Calculated properties

- LaPd in Pnma, on the lattice of PuPd: PET-OMat-S (machine-learned potential) Voigt–Reuss–Hill shear modulus 16.96 GPa, Young's modulus E in the Hill approximation 48.20 GPa, ν$_{VRH}$ 0.421, polycrystalline longitudinal elastic wave velocity v$_{l}$ 3.752 km s⁻¹, polycrystalline shear wave velocity 1.384 km s⁻¹, Debye temperature from elastic constants 164.5 K
- CsCl-type CaO: HSE06 theoretical energy band gap 4.48 eV; vs lab value: CaO (Fm-3m): band gap = 7.03 eV
- Nb$_{5}$MoPt$_{4}$ in P4/mmm: r²SCAN mass density 13.28 g/cm³, avg. NN distance r$_{NN}$ 2.786 Å, a 3.437 Å, lattice constant c 14.20 Å, Pt-site bond length averaged over the 14 nearest neighbours 2.989 Å
- Ba$_{2}$Sr$_{4}$N$_{3}$H$_{3}$ in C2/m: r²SCAN V/N 20.7 A^3/atom
- C$_{10}$H$_{14}$O$_{4}$Pt in P$\bar{1}$, at 4 GPa: mBJ (remark: doubtful) average electron effective mass 3.72 mₑ
- AgCu in P4/mmm, +1% uniaxial strain along [100]: PET-OMAD-S (machine-learned potential) V/N 14.0 A^3/atom
- MgCd$_{2}$Te$_{3}$ in Cc, +1% uniaxial strain along [010], other dimensions held: MN12-SX theoretical E$_{g}$^dir 2.027 eV
- C$_{12}$H$_{8}$O$_{4}$S$_{4}$ in C222$_{1}$, +2.4% biaxial strain in the (001) plane, other dimensions held: BLYP+D3 theoretical energy band gap 1.50 eV
- LaGaSe$_{2}$ in Cm: PBE0 theoretical energy band gap 1.53 eV
- C$_{8}$H$_{4}$N$_{2}$S$_{2}$ in P2$_{1}$/c: rVV10 (remark: doubtful) average electron effective mass 4.27 mₑ
- Ga$_{4}$Al$_{4}$Se$_{7}$S in P3m1, at 4.5 GPa: rVV10 theoretical energy band gap 0.70 eV
- ZrTi$_{5}$AlAs$_{2}$ in Amm2: r²SCAN density of electronic states g(E) within roughly 0.2 eV on either side of the Fermi level 0.401 states/eV per atom